compound & functional & remark & result \\
\hline
InOBr/MoTe$_2$ bilayer & r2SCAN+rVV10 with HSE06 band edges & - & conduction band lineup (InOBr measured from MoTe$_2$) -0.559 eV \\
ZrSeS/HfNCl bilayer & r2SCAN+rVV10 with HSE06 band edges & - & conduction band lineup (ZrSeS measured from HfNCl) -0.806 eV \\
CdCl2 on MoS2 & r2SCAN+rVV10 with HSE06 band edges & - & conduction band lineup (CdCl$_2$ measured from MoS$_2$) 0.636 eV \\
WSe$_2$/MoSe$_2$ bilayer & r2SCAN+rVV10 with HSE06 band edges & - & conduction band lineup (WSe$_2$ measured from MoSe$_2$) 0.276 eV \\
CH/ZrSSe bilayer & r2SCAN+rVV10 with HSE06 band edges & unreliable, as it has next to no gap & conduction band lineup (CH measured from ZrSSe) 3.51 eV \\
CdCl$_2$/SnS$_2$ bilayer & r2SCAN+rVV10 with HSE06 band edges & - & conduction band lineup (CdCl$_2$ measured from SnS$_2$) 1.39 eV \\
Mo0.5W0.5S2 on InSe & r2SCAN+rVV10 with HSE06 band edges & - & conduction band lineup (Mo$_{0.5}$W$_{0.5}$S$_2$ measured from InSe) 0.0307 eV \\
BiOCl/MgAl$_2$Se$_4$ bilayer & r2SCAN+rVV10 with HSE06 band edges & - & conduction band lineup (BiOCl measured from MgAl$_2$Se$_4$) -1.46 eV \\